Computed values

crystal, case, method, remark, result
vacuum-separated HfO2 (201) slab containing 8 cation planes and constructed from the antipolar orthorhombic structure (space group Pbca), "clean slab, indexed to a 10.0 × 5.2 × 5.0 Å bulk cell", one-shot HSE06 on r²SCAN+rVV10 orbitals and geometries, not checked against measurements, surface energy σ (mean of both faces) 1.60 J/m2; total energy relative to the bulk m-phase (P21/c) 517.8 meV per cation; E(parent bulk) − E(monoclinic P21/c bulk) 56.9 meV per cation
polar o-phase (Pca21) ZrO2 (101) film with 12 layers of metal ions and vacuum on both sides, "spontaneous polarization along c, (1×2) supercell, 1 O²⁻/74 Å² shifted from the − face to the + face", r²SCAN+rVV10, not checked against measurements, surface energy σ (mean of both faces) 1.96 J/m2; total energy relative to the bulk m-phase (P21/c) 412.9 meV per cation; E(parent bulk) − E(monoclinic P21/c bulk) 34.8 meV per cation; vacuum-level shift on going from the negatively to the positively polarised face 0.59 eV
"m-Hf0.5Zr0.5O2 (-111) slab in vacuum (P21/c, 5 cation layers)", "alternating Hf/Zr planes, under -1.5% in-plane biaxial strain, no adsorbates", LDA on r²SCAN+rVV10 geometries, not checked against measurements, "surface energy σ (mean of both faces, relative to the equally strained crystal) 1.29 J/m2; E − E_bulk(monoclinic P21/c, unstrained) 341.3 meV per cation; energy of the equally strained parent crystal relative to the unstrained bulk monoclinic (P21/c) phase -3.0 meV per cation; magnitude of the vacuum-level offset between the two faces 0.03 eV"